crystal	space group	case	theory	remark	heat of solution of platinum (references: bulk Pt and bulk Hf) [eV]
HfB2 (hafnium diboride)	P6/mmm	platinum on the hafnium site (PtHf)	RPBE on r2SCAN geometries	not checked against measurements; may not be converged with the cell's size	5.33